Calculated properties

According to r²SCAN, ZrCaO3 [R3c] has a highest vibration at Γ, without the longitudinal shift of 769 cm⁻¹, a strongest Raman line between 120 and 400 cm⁻¹ of 217 cm⁻¹, a scattering efficiency of the strongest Raman line between 120 and 400 cm⁻¹ of 68.6 10⁻⁹ per cm and steradian, a scattering efficiency of all the Raman lines between 120 and 400 cm⁻¹, longitudinal ones aside of 246.1 10⁻⁹ per cm and steradian and a share of the strongest Raman line between 120 and 400 cm⁻¹ in the spectrum's area of 16 %.
According to r²SCAN, Li2NiP2 [I-4m2] has a highest vibration at Γ, without the longitudinal shift of 538 cm⁻¹, a lowest optical vibration of 184 cm⁻¹ and a root-mean-square frequency of the vibrations of 316 cm⁻¹.